wurtzite InSb, (11-20) slab, 9.2 Å thick film; DFT (LDA); ionization potential: 4.9 eV; vs experimental value: InSb (F-43m): ionisation energy 4.8 eV (sum of gap and electron affinity)
Cd4CsAs3 [P4/mmm, no. 123], Sr substituting for Cs, site fraction 1/4; DFT (r2SCAN); substitution energy E_sub: 0.3 eV
MgBi [P-6m2], (11-20) surface, 9.1 Å film; DFT-PBEsol; surface energy γ: 0.3 J/m^2
La2Ti2O7 [Cmc21], Sc substituting for Ti (site 2 of 2), 1 in 8; AM05; theoretical max. energy gap near EF: 2.858 eV; theoretical gap between the highest occupied and lowest unoccupied levels: 0.000 eV; vs experimental value: undoped La2Ti2O7 (monoclinic perovskite, P21): band gap 3.8 eV
ordered GaAs0.8Sb0.2 [Cm, no. 8], (010) slab, 4.1 Å thick film; DFT (r2SCAN); CBM depth below vacuum: 3.8 eV
Si10C8SnGe [P1, no. 1]; PET-OMat-S (machine-learned potential); average volume per atom: 13 Å³ per atom
Ba2SiGeO6 [P21, no. 4]; DFT-PBEsol; ΔHf: -2.7 eV/atom
beta-Ga2O3 [C2/m, no. 12], (100) slab, 11.8 Å thick film; PBE+D3(BJ); ionization potential: 6.9 eV
GaMo4Se8 [F-43m, no. 216], (001) slab, 15.2 Å thick film; DFT-PBEsol; density of states N(E) averaged over approximately EF ± 0.2 eV: 0.517 states/eV per atom; DOS spin polarization near EF: -8.05 %; largest on-site spin moment: 0.085 μB
InGaAsSb [R3m]; PET-OMat-S (machine-learned potential); average volume per atom: 30 Å³ per atom
beta-V2Zn2O7 [C2/m, no. 12], (110) slab, 5.0 Å thick film; hybrid DFT (HSE06); CBM depth below vacuum: 4.8 eV
Ca2CuO3 [Immm], (001) surface, 18.1 Å film; optB88-vdW; surface energy γ: 1.1 J/m^2
HfZrS4 [C2/m]; MACE-MPA-0+D3(BJ) (machine-learned potential); ΔHf: -1.7 eV/atom
Pd3P2S8 [P-3m1], sheet, 1 layer; DFT (LDA); ionization potential: 6.2 eV
Mn2Na2AsSb [P4mm, no. 99], neutral Sb monovacancy, supercell size: 24 atoms, reference: pure elements; DFT-PBEsol; formation energy E_f: 2.8 eV
TaSi [Cmmm, no. 65]; DFT-PBE; lattice parameter a: 3.567 Å; lattice constant b: 4.694 Å; unit-cell parameter c: 3.782 Å; ρ_calc: 10.96 g/cc; mean nearest-neighbour distance: 2.599 Å; avg. distance from Ta to its 12 NNs: 2.854 Å